Simulation summary

With vdW-DF-cx, we obtain for As4CdGeSnZn (P1) (remark: doubtful: it includes the strain energy of another functional's geometry) a ΔE_mix vs. P1 ZnCdGe2As4 and P1 ZnCdSn2As4 of 5.770 meV per atom.
With r2SCAN+rVV10, we obtain for As12Cd3Ge5SnZn3 (P1) (remark: doubtful: it includes the strain energy of another functional's geometry) a ΔE_mix vs. P1 ZnCdGe2As4 and P1 ZnCdSn2As4 of 2.686 meV per atom.